DFT results

hybrid DFT (HSE06) gives intermetallic Y2In (P6_3/mmc) (+1.2% uniaxial deformation along [1-100]) a calculated band gap of 0.00 eV.